First-principles data

r2SCAN run on Al₂GaPt₉ (P4/mmm, No. 123) finished: quadrupole coupling size (Al) = 0.342 MHz, highest NQR line (Al) = 0.102 MHz
r2SCAN run on Ba2BiSbO6 (C2/m) finished: quadrupole coupling size (Bi) = 7.32 MHz, highest NQR line (Bi) = 1.20 MHz, field gradient Vzz (Sb) = -0.27 ×10²¹ V/m², field gradient's asymmetry (Sb) = 0.55, quadrupole coupling size (Sb) = 3.58 MHz, highest NQR line (Sb) = 1.02 MHz
r2SCAN run on IrGaLaO₆ (P3̄1c, No. 163) finished: quadrupole coupling size (Ga) = 5.28 MHz, highest NQR line (Ga) = 2.65 MHz, field gradient Vzz (O) = 6.75 ×10²¹ V/m², field gradient's asymmetry (O) = 0.22, quadrupole coupling size (O) = 4.18 MHz, highest NQR line (O) = 1.24 MHz
r2SCAN+rVV10 run on C₄H₁₀ClNO₂ (P2₁/c, No. 14) finished: quadrupole coupling size (Cl) = 5.10 MHz, highest NQR line (Cl) = 2.72 MHz
r2SCAN run on PtBaAsO₆ (P312, No. 149) finished: quadrupole coupling size (As) = 37.1 MHz, highest NQR line (As) = 18.7 MHz, field gradient Vzz (O) = -12.1 ×10²¹ V/m², field gradient's asymmetry (O) = 0.78, quadrupole coupling size (O) = 7.51 MHz, highest NQR line (O) = 2.06 MHz
r2SCAN+rVV10 run on TiK₂SeS₂ (Cmcm, No. 63) finished: quadrupole coupling size (S) = 3.20 MHz, highest NQR line (S) = 1.77 MHz
r2SCAN run on Zn₂RuLa₆ (Amm2, No. 38) finished: quadrupole coupling size (Zn) = 11.3 MHz, highest NQR line (Zn) = 3.24 MHz
r2SCAN+rVV10 run on InMnLaS₃ (P2₁/m, No. 11) finished: quadrupole coupling size (Mn) = 34.4 MHz, highest NQR line (Mn) = 9.45 MHz, field gradient Vzz (In) = -7.18 ×10²¹ V/m², field gradient's asymmetry (In) = 0.35, quadrupole coupling size (In) = 134 MHz, highest NQR line (In) = 22.1 MHz